We ran DFT (PBEsol) on a (100)-oriented Nb4Ti4Zn surface in I4/mmm, no. 139 (film thickness 9.4 Å) and found that its vacuum work function is 3.63 eV.

When a (010)-oriented In4Sn5 surface in C2/m, no. 12 (film thickness 7.2 Å) is calculated with HSE06 hybrid DFT, the vacuum work function is 4.05 eV.

When a (100)-oriented Nb2Se surface in C2/m, no. 12 (film thickness 20.8 Å) is calculated with MS0, the vacuum work function is 3.86 eV.

We ran r2SCAN meta-GGA on a (11-20) film of SSc2Si (thickness ≈ 7 Å, indexed as {110} in the underlying cubic cell, Ga substituted for the outermost Sc) and found that its vacuum work function is 4.51 eV.

When a (10-10)-oriented Al4Ir2LaPd surface in R-3m, no. 166 (film thickness 4.9 Å) is calculated with BLYP, the vacuum work function is 3.11 eV.

When a (001) film of MoNi5Pt6 (approximately 11 Å in thickness, {110}-oriented in the parent tetragonal frame, iron in place of the outermost nickel) is calculated with optPBE-vdW, the vacuum work function is 5.22 eV.

We ran r2SCAN meta-GGA on a (001)-oriented Fe4Mn3 surface in I4/mmm, no. 139 (film thickness 9.8 Å) and found that its vacuum work function is 3.60 eV.

When the (001) surface of CaNiGa2 in Cmcm (17.2 Å film) is calculated with r2SCAN meta-GGA, the vacuum work function is 4.16 eV.

We ran DFT (PBEsol) on a (100)-oriented Al5Ni2TaTi2 surface in P4/mbm, no. 127 (film thickness 17.2 Å) and found that its vacuum work function is 4.11 eV.

When the (010) surface of Cr2Fe in Fmmm (9.7 Å film) is calculated with DFT (PBEsol), the vacuum work function is 4.91 eV.

When the (010) surface of Sr6Zn5Al in Cmmm (16.2 Å film) is calculated with OFR2, the vacuum work function is 2.79 eV.

We ran r2SCAN meta-GGA on a (100)-oriented Rh3Ru surface in I4/mmm, no. 139 (film thickness 7.5 Å) and found that its vacuum work function is 5.12 eV.

When a (11-20)-oriented FeNi3 surface in R-3m, no. 166 (film thickness 3.7 Å) is calculated with HSE06 hybrid DFT (remark: doubtful: the run may have ended in a false, metastable or unconverged electronic or spin state), the vacuum work function is 4.01 eV.

When a (111)-oriented Sc3Sn surface in Pm-3m, no. 221 (film thickness 10.3 Å) is calculated with r2SCAN meta-GGA, the vacuum work function is 3.75 eV.

We ran r2SCAN meta-GGA on a (10-10)-oriented NiRu5 surface in R32, no. 155 (film thickness 5.3 Å) and found that its vacuum work function is 4.57 eV.

When a (010)-oriented Cr3Pd7 surface in C2/m, no. 12 (film thickness 7.7 Å) is calculated with DFT (PBEsol) (remark: not the ground state), the vacuum work function is 4.72 eV.

We ran HSE06 hybrid DFT on the (100) surface of TaNi5 in C2/m (15.2 Å film) and found that its vacuum work function is 4.51 eV.

We ran DFT (PBEsol) on a (010)-oriented Co2LaY surface in Amm2, no. 38 (film thickness 6.0 Å) and found that its vacuum work function is 3.21 eV.

We ran r2SCAN meta-GGA on a (110) film of AgCu3 (slab thickness ca. 8 Å, Miller indices {100} referred to the underlying cubic lattice) (remark: doubtful) and found that its vacuum work function is 4.40 eV.

When a (001)-oriented C2OTi6 surface in P4_2/mnm, no. 136 (film thickness 4.6 Å) is calculated with rMS-RPBEl, the vacuum work function is 3.31 eV.

We ran r2SCAN meta-GGA on a (101)-oriented Mo2RhV3 surface in P4/mmm, no. 123 (film thickness 8.6 Å) and found that its vacuum work function is 3.65 eV.

We ran DFT (PBEsol) on a (110)-oriented Co4Ti3V surface in P4/mmm, no. 123 (film thickness 10.4 Å) and found that its vacuum work function is 4.20 eV.

When a (110)-oriented YZn2Zr surface in P4/mmm, no. 123 (film thickness 9.6 Å) is calculated with r2SCAN+SOC, the vacuum work function is 3.52 eV.

When a (001)-oriented In2PdSc surface in Cmcm, no. 63 (film thickness 14.5 Å) is calculated with r2SCAN meta-GGA, the vacuum work function is 4.07 eV.

When a (110) film of La3AuZn2 (about 8 Å thick, with Ag for the outermost Au) is calculated with DFT (PBEsol), the vacuum work function is 3.17 eV.

We ran TM on the (010) surface of Hf2NbAl in Cmcm (9.9 Å film) and found that its vacuum work function is 3.92 eV.

We ran r2SCAN meta-GGA on a (100)-oriented Au2CaSi2 surface in I4/mmm, no. 139 (film thickness 8.6 Å) and found that its vacuum work function is 4.21 eV.

We ran WC on the (101) surface of Sc4AgZn in P4/mmm (9.4 Å film) and found that its vacuum work function is 2.42 eV.

When a (100)-oriented BaPd2Sb2 surface in P4/nmm, no. 129 (film thickness 7.1 Å) is calculated with r2SCAN+SOC, the vacuum work function is 3.73 eV.

We ran r2SCAN meta-GGA on a (001) film of AlAu2 (about 11 Å thick, with zinc in place of the outermost gold) and found that its vacuum work function is 4.08 eV.

We ran DFT (PBEsol) on a (100)-oriented AgAl3 surface in Pmmn, no. 59 (film thickness 5.8 Å) (remark: doubtful) and found that its vacuum work function is 4.18 eV.

We ran DFT (PBEsol) on the (110) surface of HfTiTe4 in Imma (11.0 Å film) and found that its vacuum work function is 5.02 eV.